Simulation summary

| crystal | symmetry | system | theory | remark | result |
|---|---|---|---|---|---|
| tetragonal PV3 | I-4 | - | r2SCAN | - | atomic volume 12.7 Å3/atom |
| monoclinic Ag2In3Sn2 (110) surface | C2/m | 8.4-Å-thick slab | r2SCAN+SOC | doubtful | average DOS within approximately ±0.2 eV of the Fermi level 0.358 states/eV per atom |
| tetragonal AuGa2RhSr (110) surface | P4/nmm | 8.7-Å-thick slab | HSE06 | doubtful: it includes the strain energy of another functional's geometry | surface energy σ 1.07 J m-2 |
| trigonal Hg2Se3Zn | P3m1 | neutral Vac_{Hg} center (site 1 of 2), 24-atom supercell, referenced to the pure elements | AM05 | doubtful: it includes the strain energy of another functional's geometry | defect formation enthalpy ΔH_f 1.94 eV |
| monoclinic CoCu2GeO5 | C2/m | - | r2SCAN | - | mean Ge–neighbor distance (4 nearest neighbors) 1.765 Å |
| trigonal Ge2La3PdSn3 | P31m | neutral Vac_{Sn} center, 27-atom host supercell | r2SCAN+D3(BJ)-ATM | - | average DOS within approximately ±0.4 eV of the Fermi level 0.502 states/eV per atom |
| hexagonal AuCl2K (11-20) surface | P6_3/mmc | 7.4-Å-thick slab | MS1 | doubtful: it includes the strain energy of another functional's geometry | surface energy σ 0.10 J m-2 |
| YScRuAg | P4mm | (110) surface, 9.3 Å film | optB88-vdW | doubtful: it includes the strain energy of another functional's geometry | surface energy σ 1.51 J m-2 |
| NaScIn2Cl6 | R3 | Te substituting for Cl (next to 1 Na and 1 Sc), 1 in 18 | r2SCAN | doubtful: the result may have an error that comes from the set-up or the analysis | average distance from the dopant site to its 2 nearest neighbors 2.936 Å |
| ThCr2Si2-type Co2LaSi2 | - | Ni_{Co} center, 1-in-10 replacement | PBEsol | - | substitutional energy 0.08 eV |
| W3Cr | Fm-3m | (110) surface, 4.4 Å film | r2SCAN+rVV10 | - | WF 4.71 eV |
| CoPt2Ni | R-3m | - | PBEsol | without LO-TO splitting | ω_max(Γ) 259 1/cm |
| monoclinic Sn2SrTe3 (010) surface | C2/m | 13.7-Å-thick slab | N12 | - | ionization energy 4.65 eV |
| tetragonal InMg2Rh3 | P4/mmm | Al_{In} center, 1-in-4 replacement | v2-sregTM | - | average DOS within approximately ±0.4 eV of the Fermi level 0.439 states/eV per atom |
| O1-NiO2 | P-3m1 | - | HSE06+D3(BJ) | - | calculated widest band gap in the vicinity of the Fermi level 2.349 eV; calculated energy of the lowest unoccupied state relative to the highest occupied state 2.349 eV |
| cubic AuPdScZn | F-43m | neutral Sc_{Pd} center, 32-atom host supercell | r2SCAN | - | average DOS within approximately ±0.4 eV of the Fermi level 0.537 states/eV per atom |